First-principles data

r2SCAN predicts that W₅Mg₃Li₂N₁₀ [Cmcm, No. 63] has a calculated energy band gap of 0.0 eV.
HSE06+D3 gives Au4Sb4P8IF47 [P1] a calculated smallest valence-to-conduction band separation at the same k-point of 4.82 eV and a crystallographic density D_x of 3.92 g/cm^3.
r2SCAN gives RuRe₅N₂ [Pmc2₁, No. 26] a modulus of rigidity (G) of 213 GPa and a Young's modulus (Y) of 545 GPa.
HSE06 predicts that Li2PdGeO4 [Pnnm] has a calculated smallest valence-to-conduction band separation at the same k-point of 1.35 eV and a calculated fundamental gap including spin–orbit effects of 0.57 eV.
r2SCAN+rVV10 gives AcSBr [Pbca, No. 61] a total magnetic moment per atom of 0.0 μB/atom.
r2SCAN+rVV10 predicts that Ag₃Li₉As₄ [I4̄2m, No. 121] has a formation energy per atom of -0.6 eV/atom.
r2SCAN gives AlTi₂HfC₂ [P6₃/mmc, No. 194] a crystallographic density D_x of 6.61 g/cm^3, an energy of cohesion of 6.64 eV/atom and a Fermi-level density of states of 0.264 per eV per atom.
r2SCAN gives Sc₃CsTe₅ [C2/m, No. 12] a formation energy per atom of -1.5 eV/atom.
r2SCAN+rVV10 predicts that the (101) surface of InBF4 [Pnma] (remark: perhaps lowered by a distortion) has a surface formation energy of 0.2 J/m2.
r2SCAN gives PbBe3O4 [Ama2] a total magnetic moment per atom of 0.0 μB/atom.
r2SCAN gives SnPbPt₂ [P6̄m2, No. 187] a bulk modulus B_0 of 127 GPa.
r2SCAN gives Ru₂FeTa(111) surface [Fm3̄m, No. 225] a vacuum work function of 4.2 eV.